Calculated properties

- FeCoMn (No. 62), +1% uniaxial strain along [010]: r2SCAN electronic DOS in a window of about ±0.4 eV centered on the Fermi energy 1.190 states/eV per atom, strain energy Es 1.781 meV per atom, uniaxial normal stress (compression negative) 5.385 GPa
- tetragonal barium titanium oxide (No. 99), +3.6% shear strain between [100] and [001]: r2SCAN onset energy of strong light absorption (abs. coeff. 10/μm) 3.309 eV, optical reflectance for 589 nm light 18.39 %, optical constant n at 589 nm 2.501, imaginary part of the refractive index at 589 nm 0.000, optical constant n at 193 nm 1.904, imaginary part of the refractive index at 193 nm 0.794 [experiment: unstrained BaTiO3 (perovskite, P4mm): refractive index = 2.4]
- MgV2B6 (P6/mmm): LDA calculated energy gap 0.00 eV
- Rb2TiClBr5 (No. 107): PBEsol formation enthalpy -1.68 eV per atom
- wurtzite cadmium(II) sulfide, started as wurtzite: mBEEF total-energy difference E − E_P3m1 -1.34 meV per atom
- NbW4Mo (No. 12): HSE06 (remark: without LO-TO splitting) maximum zone-center phonon frequency (no LO-TO splitting) 278 cm^-1
- FePd2Pt5 (No. 139), at 1.5 GPa: r2SCAN magnetic moment 0.72 μ_B/atom
- Rb3CoH6 (Fm-3m), -1.2% biaxial strain in the (111) plane: r2SCAN calculated direct band gap 2.556 eV
- Sc4BiSe3 (No. 139): HSE12s+SOC volume 21.9 Å³/atom
- Cs5AgAs2 (No. 166): WC lowest zone-center optical phonon frequency (negative if imaginary) 29.50 cm^-1
- Nb3Cu4 (No. 139): MS-B86bl electronic DOS in a window of about ±0.2 eV centered on the Fermi energy 0.662 states/eV per atom
- Sr4Cu4AsPBi2 (No. 187): M05-2X calculated direct band gap 2.559 eV
- Ti5Zn3 (No. 65): HISS+SOC calculated energy gap 0.00 eV
- CdZr3N (Cmcm): r2SCAN volume 18.4 Å³/atom
- Sn3AsO4F3 (No. 146): SevenNet-0 (machine-learned potential) volume 19.8 Å³/atom
- dimercury difluoride (No. 139), at 1 GPa: r2SCAN+D3(BJ) (remark: without LO-TO splitting) maximum zone-center phonon frequency (no LO-TO splitting) 334 cm^-1
- Sb2RuTiO6 (No. 12): AM05 (remark: doubtful: it includes the strain energy of another functional's geometry) formation enthalpy -1.28 eV per atom
- Bi2LaInO6 (No. 146): DD-RSH-CAM calculated energy gap 4.79 eV
- alpha-oxygen, +1% uniaxial strain along [010]: HSE06+D3 max. atomic spin moment ms 0.831 μB, strain energy Es -0.123 meV per atom, uniaxial normal stress (compression negative) 0.054 GPa
- LaPdAl (No. 12): r2SCAN electronic DOS in a window of about ±0.2 eV centered on the Fermi energy 0.478 states/eV per atom, shear modulus (VRH average) 31.62 GPa, Young's modulus E in the Hill approximation 82.49 GPa, Voigt-Reuss-Hill Poisson ratio ν_VRH 0.305, aggregate compressional wave velocity VP 4.167 km/s, polycrystalline transverse sound velocity 2.208 km/s
- epsilon carbide (Fe3C), -2.25% biaxial strain in the (0001) plane: LDA magnetic moment 1.27 μ_B/atom [experiment: unstrained Fe3C (cementite, Pnma): saturation moment per atom = 1.2 μB (291 K, average per Fe atom at 18 C)]
- Ta8Ru3Cu (No. 123): MACE-MPA-0 (machine-learned potential) formation enthalpy -0.18 eV per atom
- Ta6PdAu (No. 123): PET-OMAD-S (machine-learned potential) second-order elastic constant C44 78.70 GPa, Voigt-Reuss-Hill Poisson ratio ν_VRH 0.369
- Al4Sb3Se (No. 65): MACE-MPA-0 (machine-learned potential) volume 22.5 Å³/atom
- In6Al2Sb3As5 (No. 160), at 1 GPa: r2SCAN unit-cell edge length a 4.342 Å, length of lattice vector c 85.25 Å, D_calc 5.307 g cm⁻³, mean nearest-neighbor separation 2.620 Å, minimum distance from In to its nearest neighbors 2.619 Å, longest In–neighbour distance in the first coordination sphere 2.810 Å
- LiHfRhGe (F-43m): TASK directionally averaged hole effective mass (harmonic mean) 0.481 m_e
- AGS (No. 166): evGW0@r2SCAN calculated direct band gap 2.558 eV [experiment: AgGaS2 (I-42d): band gap = 2.7 eV (300 K, thermal gap)]
- V3Co2Pt (No. 123), on the lattice of V3Rh2Pt: rSCAN electronic DOS in a window of about ±0.2 eV centered on the Fermi energy 1.188 states/eV per atom
- V5Pd2 (No. 139), on the lattice of Ta5Pd2: r2SCAN mean nearest-neighbor separation 2.725 Å, mean first-shell distance at the V site 2.925 Å
- HfZrSi2O8 (No. 111), on the lattice of HfZrTi2O8: HSE06 calculated energy gap 2.63 eV
- CN (No. 58): r2SCAN volume 6.1 Å³/atom
- LiLaRu2O6 (No. 123): PBEsol formation enthalpy -1.75 eV per atom